Compound  Symmetry  System  Theory  Result
Ti2CuB2  Cmmm, no. 65  -  r2SCAN+SOC  density of states within about 0.2 eV of the Fermi energy 0.383 states/eV per atom
Ba2AlAu  P3m1, no. 156  -  r²SCAN  density of states within about 0.2 eV of the Fermi energy 1.103 states/eV per atom; average vF 2.572 10⁵ m/s; direction-averaged Drude plasma frequency 2.467 eV; intraband plasma energy for polarisation parallel to the basal plane 2.574 eV; c-axis unscreened plasma energy 2.239 eV; (ρλ)_avg over directions 24.77 10⁻¹⁶ Ω m²
TiHfGaAl  Pmmm, no. 47  -  PBEsol  density of states within about 0.2 eV of the Fermi energy 0.724 states/eV per atom; average vF 4.372 10⁵ m/s; Voigt–Reuss–Hill shear modulus 68.65 GPa; Hill Young's modulus EH 173.4 GPa; Poisson's ratio (Hill) 0.263; vL (polycrystal) 5.158 km/s
In3Au4Sn  Im-3m, no. 229  using the Mg3Au4Sn cell parameters  OFR2  density of states within about 0.2 eV of the Fermi energy 0.369 states/eV per atom
BaNiAs  P-6m2  -  PBEsol  density of states within about 0.2 eV of the Fermi energy 0.952 states/eV per atom; average vF 2.963 10⁵ m/s; Voigt–Reuss–Hill shear modulus 30.05 GPa; Hill Young's modulus EH 78.75 GPa; elastic tensor component C11 118.3 GPa; elastic tensor component C12 67.13 GPa
VTiCN  R3m, no. 160  -  rev-vdW-DF2  density of states within about 0.2 eV of the Fermi energy 0.430 states/eV per atom; average vF 4.173 10⁵ m/s; direction-averaged Drude plasma frequency 4.941 eV; intraband plasma energy for polarisation parallel to the basal plane 5.352 eV; c-axis unscreened plasma energy 3.993 eV; (ρλ)_avg over directions 9.490 10⁻¹⁶ Ω m²
Hf5C  R-3m  -  LDA  density of states within about 0.2 eV of the Fermi energy 0.960 states/eV per atom
IrB4  R-3m, no. 166  using the NiB4 cell parameters  optB88-vdW  density of states within about 0.2 eV of the Fermi energy 0.335 states/eV per atom